gallium monosulfide (GaS) [#166], mobile electrons | PBEsol on HSE06 bands (remark: Along at least one direction, the mobility isn't converged) | 300 K effective mass for conductivity in the a direction: 0.57 m₀ | conductivity effective mass along the c axis at 300 K: 0.43 m₀
gamma-gallium monoselenide, valence-band holes | PBEsol on HSE06 bands + SOC | 300 K effective mass for conductivity in the a direction: 1.4 m₀ | conductivity effective mass along the c axis at 300 K: 0.15 m₀
alpha-germanium(II) selenide, mobile electrons | PBEsol on HSE06 bands + SOC (remark: Along at least one direction, the mobility isn't converged) | 300 K effective mass for conductivity in the a direction: 0.31 m₀ | conductivity effective mass m*b (300 K): 0.97 m₀ | conductivity effective mass along the c axis at 300 K: 0.85 m₀
ScAlN2 [#26], valence-band holes | PBEsol on HSE06 bands | 300 K effective mass for conductivity in the a direction: 3.9 m₀ | conductivity effective mass m*b (300 K): 1.7 m₀ | conductivity effective mass along the c axis at 300 K: 0.75 m₀
MgZnO2 [#26], mobile electrons | PBEsol on HSE06 bands | 300 K effective mass for conductivity in the a direction: 0.32 m₀ | conductivity effective mass m*b (300 K): 0.34 m₀ | conductivity effective mass along the c axis at 300 K: 0.33 m₀